HSE06@PBE predicts that rhombohedral Bi2Se3 ((0001) biaxial strain, ε = +0.8%) has a calculated smallest direct gap of 0.482 eV. When unstrained Bi2Se3 (R-3m) is measured, the band gap is 0.3 eV (298 K).